First-principles data

* MgBi2Se4, sheet, on the lattice of MgIn2Se4: PBE electron affinity χ 4.2 eV